formula	symmetry	case	functional	remark	result
Mg₂CdZn₃Te₆	P3m1, No. 156	+1.6% (0001) biaxial strain	PBEsol	doubtful	direction-averaged optical dielectric constant 7.829; isotropically averaged refractive index n(λ → ∞) 2.798
Ga₃Al₅As₄P₄	R3m, No. 160	-	r²SCAN	-	effective mass of electrons 0.35 m0
PdGa₂F₆	Fm3̄m, No. 225	-	PBEsol	doubtful	direction-averaged optical dielectric constant 3.548; isotropically averaged refractive index n(λ → ∞) 1.883
CH₅NO₂	Pc, No. 7	1 GPa	LDA	-	volume 7.5 Å3/atom
HfPt₄Se₉Te	P3m1, No. 156	-	HSE06	-	calculated bandgap 0.00 eV
cadmium telluride (CdTe)	-	[111] axis strained uniaxially by +1%	PBEsol	-	strain energy per atom 0.538 meV per atom; σ (uniaxial, tension positive) 0.518 GPa
WHfSi₂	Imm2, No. 44	-	PBEsol	-	bulk modulus 175 GPa
Zn₃InGaS₆	R3m, No. 160	-	MACE-MPA-0 (machine-learned potential)	-	frequency of the lowest Γ-point optical mode (negative values denote imaginary frequencies) 33.23 cm-1
NbRu	Pmmn, No. 59	-	HSE06	-	density of states within about 0.2 eV of the Fermi energy 0.869 states/eV per atom; mean magnitude of the group velocity on the Fermi surface 4.870 10⁵ m/s
CrFe₄Ni	F4̄3m, No. 216	-	PET-OMat-S (machine-learned potential)	-	v_L (polycrystal) 5.778 km/s; S-wave velocity of the polycrystalline material 3.509 km/s; elastic Debye temperature θ_D 508.4 K
CaNiAg₄	P6̄m2, No. 187	-	PBEsol	-	in-plane ρλ product 15.21 10⁻¹⁶ Ω m²; ρ_0λ along c 12.41 10⁻¹⁶ Ω m²; Poisson's ratio (Voigt–Reuss–Hill average) 0.329; v_L (polycrystal) 4.249 km/s; S-wave velocity of the polycrystalline material 2.144 km/s; elastic Debye temperature θ_D 269.5 K
B₄N₂PAs	P3m1, No. 156	6 GPa	TM	-	calculated bandgap 0.00 eV
trichloroborane (BCl₃)	P6₃/m, No. 176	-	vdW-DF3-opt2	-	frequency of the lowest Γ-point optical mode (negative values denote imaginary frequencies) 45.64 cm-1
Ag₃BiSe₄	C2/m, No. 12	-	MACE-MPA-0 (machine-learned potential)	-	volume 23.8 Å3/atom
K2NiF4-type barium orthostannate	-	[001] axis strained uniaxially by -1%	GW (G0W0@HSE06)	-	calculated bandgap 5.14 eV
ZnYAl₄	P3̄m1, No. 164	-	PBEsol	-	density of states within about 0.4 eV of the Fermi energy 0.469 states/eV per atom